formula  space group  system  theory  result
MnMo2Se4  #12  -  r2SCAN+rVV10  formation energy -0.67 eV/atom
thortveitite-type Mg2As2O7  -  -  DFT-r2SCAN  electronic permittivity by r2SCAN 2.97
ThRu3Si2  P6/mmm  (11-21) surface  DFT-PBEsol  surface energy 2.03 J/m2
Li2CaPt3  P6/mmm  (10-11) surface  DFT-r2SCAN  surface energy 1.07 J/m2
Gd3GaO(100) surface  #221  -  DFT-r2SCAN  adsorption energy of whole H2 in r2SCAN -0.27 eV
Mn5B6  #65  -  DFT-r2SCAN  volume 8.2 Å³/atom
PdSn7W8O32  #5  -  r2SCANh  theoretical band gap 1.72 eV
NaCeFe4As4  Cmmm  -  DFT-r2SCAN  shear modulus 26 GPa; Young's modulus 69 GPa
LiIn2I3  #62  -  DFT-r2SCAN  magnetic moment 0.00 μB/atom
Al26BP27  #216  -  B3LYP  formation energy -0.91 eV/atom
AlSe  #160  -  DFT-r2SCAN  bulk modulus 22 GPa
WPd7  I4/mmm  -  DFT-r2SCAN  magnetic moment 0.00 μB/atom
Ba3TaNbO7  #107  -  DFT-r2SCAN  volume 15.1 Å³/atom
HfAu2  Immm  -  DFT-r2SCAN  volume 18.4 Å³/atom
La2Ni2In  P4/mbm  (221) surface, no spin  DFT-r2SCAN  surface energy 1.01 J/m2
Ca2LaGe4  Immm  (110) surface  DFT-r2SCAN  work function 3.37 eV